According to GGA-PBEsol, PtPdSi2 (Pmc21) (+2% biaxial strain in the (001) plane) has an a-axis length of 3.612 Å, a lattice constant b of 6.130 Å, a c-axis lattice parameter of 5.463 Å, a crystal density of 9.821 g cm⁻³, an avg. NN distance rNN of 2.428 Å and a minimum distance from Pt to its nearest neighbors of 2.415 Å. According to GGA-PBE, niobium dioxide (Pbca) (under biaxial strain of +1% in the (001) plane) has an a-axis length of 5.062 Å, a lattice constant b of 5.370 Å, a c-axis lattice parameter of 9.795 Å, a crystal density of 6.232 g cm⁻³, an avg. NN distance rNN of 2.075 Å and a minimum distance from O to its nearest neighbors of 2.042 Å. Experiment gives unstrained NbO2 (tetragonal, I41/a) a density of 5.9 g/cm³ (theoretical density). According to GGA-PBEsol, GaAlO3 (R3c) (+0.8% [0001] uniaxial strain) has an a-axis length of 4.882 Å, a c-axis lattice parameter of 13.31 Å, a crystal density of 5.248 g cm⁻³, an avg. NN distance rNN of 1.887 Å, a minimum distance from Al to its nearest neighbors of 1.880 Å and a longest Al bond length in the first coordination shell of 1.973 Å. According to GGA-PBE, Sr3Co2Ga6 (Immm) has an a-axis length of 4.418 Å, a lattice constant b of 4.545 Å and a c-axis lattice parameter of 24.47 Å. According to GGA-PBE, GeSi7 (P-43m) has an a-axis length of 5.499 Å, a crystal density of 2.688 g cm⁻³, an avg. NN distance rNN of 2.377 Å, a minimum distance from Ge to its nearest neighbors of 2.409 Å and a longest Ge bond length in the first coordination shell of 2.409 Å. At the GGA-PBEsol level, 21R-silicon carbide shows an a-axis length of 3.079 Å, a c-axis lattice parameter of 52.86 Å, a crystal density of 3.223 g cm⁻³, an avg. NN distance rNN of 1.885 Å and a shortest Si nearest-neighbor distance of 1.884 Å. In experiments on it, a = 3.08, c = 52.89 Å (21R). In experiments on SiC (phase not stated), the density is 3.217 g/cm³ (298 K). According to GGA-PBEsol, B2 ScRu (P = 6 GPa) has an a-axis length of 3.132 Å, a crystal density of 7.892 g cm⁻³, an avg. NN distance rNN of 2.712 Å, a minimum distance from Ru to its nearest neighbors of 2.712 Å, a longest Ru bond length in the first coordination shell of 2.712 Å and a volumetric change of -3.492 %. Experiment gives ScRu (B2, Pm-3m) at ambient pressure a density of 7.4 g/cm³. Experiment gives ScRu (CsCl type, Pm-3m) at ambient pressure a = 3.203 Å. According to GGA-PBE, Ga2Al2BP5 (R3m) has an a-axis length of 3.765 Å, a c-axis lattice parameter of 46.55 Å, a crystal density of 3.129 g cm⁻³, an avg. NN distance rNN of 2.258 Å, a minimum distance from P to its nearest neighbors of 1.975 Å and a longest P bond length in the first coordination shell of 2.376 Å. At the GGA-PBEsol level, Ga5As3Sb2 (R3m) (+2.4% biaxial strain in the (11-20) plane) shows an a-axis length of 4.202 Å, a c-axis lattice parameter of 51.76 Å, a crystal density of 5.242 g cm⁻³, an avg. NN distance rNN of 2.528 Å, a minimum distance from As to its nearest neighbors of 2.482 Å and a longest As bond length in the first coordination shell of 2.558 Å. According to rev-vdW-DF2, SnGe3SSe3 (Pm) (P = 2 GPa) has an a-axis length of 4.289 Å, a lattice constant b of 3.878 Å, a c-axis lattice parameter of 10.85 Å, a crystal density of 5.573 g cm⁻³, an avg. NN distance rNN of 2.550 Å and a minimum distance from Ge to its nearest neighbors of 2.398 Å. According to PBE+D3(BJ), Hf3Zr2Se10 (P-3m1) (+0.5% biaxial strain in the (0001) plane) has an a-axis length of 3.747 Å, a c-axis lattice parameter of 30.26 Å, a crystal density of 6.805 g cm⁻³, an avg. NN distance rNN of 2.680 Å, a minimum distance from Se to its nearest neighbors of 2.675 Å and a longest Se bond length in the first coordination shell of 2.686 Å. According to GGA-PBE, Pb2ScBiO6 (P4/mmm) (at 1.5 GPa) has an a-axis length of 4.185 Å, a c-axis lattice parameter of 8.324 Å, a crystal density of 8.706 g cm⁻³, an avg. NN distance rNN of 2.219 Å, a minimum distance from Bi to its nearest neighbors of 2.073 Å and a longest Bi bond length in the first coordination shell of 2.092 Å.